First-principles data

| Formula | System | Theory | Remark | Shortest bond length Si-O [Å] | Longest bond length Si-O [Å] | Bond length Si-F (to the adsorbate) [Å] |
|---|---|---|---|---|---|---|
| dried non-crystalline SiO2 with strained, surface-exposed Si and free OH at an areal density of 1.4 nm⁻² | surface Si atom (bonded to 3 O, and to F of the adsorbate; 1.5 Å below the adsorbate-free surface's top heavy atom) beside reacted SiF4 (split into F3Si (on O) and F (on Si)), coverage = 0.69/nm2 | r²SCAN+rVV10 | one small patch, and a learned potential made the glass; the surface is metastable, as it has a lower form; other products may be lower | 1.61 | 1.63 | 1.57 |